First-principles data

HSE06 with independent particles run on Cs2MnF5 (P4/mmm) finished: Abbe number on HSE06's bands = 62.6, electronic permittivity by independent particles on HSE06's bands = 2.17, absorption coefficient at 193 nm on HSE06's bands = 3.90 per μm